According to r²SCAN, Si(100) covered by WGe₂ has an interfacial energy of 1.14 J m-2.